Computed values

crystal	case	method	remark	result
NO on fluorinated rutile SnO2(110) (4.7 terminal F and 4.7 bridging F per nm²)	non-dissociative adsorption, θ = 0.78 nm⁻²	RPBE-D3//r2SCAN+rVV10	not checked against measurements; the gap nearly closes, so it's sensitive to the cell and method; depends on the slab's thickness	E_ads (negative for stable adsorption) -0.80 eV
B2H6 adsorbed on bare Cu(100)	coverage 0.99 per nm², intact	r2SCAN+rVV10	this method missed its lab check	E_ads (negative for stable adsorption) -0.44 eV
CH3CH(CH3)OH adsorbate on Rh(111) with an existing adlayer of 1.9 C5H4Me per nm²	1.57 nm² of surface per periodic cell	rev-vdW-DF2	this method missed its lab check on clean surfaces	adsorption energy (negative values indicate binding) -0.70 eV
CH3OH adsorbed on the Si/Ti-terminated Ti5Si3(0001) surface	-	RPBE//rev-vdW-DF2	the same calculation in rev-vdW-DF2 missed its lab check; the program warned about an electronic state	adsorption energy (negative values indicate binding) -0.51 eV; formation energy taking CH4(g), H2O(g) and H2(g) as reference states 0.77 eV